First-principles data

Q: What does PBEsol give for Ni3PtN (space group Pm-3m)?
A: The heat of formation is -0.04 eV/atom.

Task: estimate the HSE06 result for KTlCu2Br4 (space group I222, orthorhombic).
Answer: bulk modulus K 10 GPa